monoclinic MgCaO6 (C2, #5) by PBEsol -> mixing energy relative to CaO3 and MgO3 in the Aea2 structure -13.08 meV atom⁻¹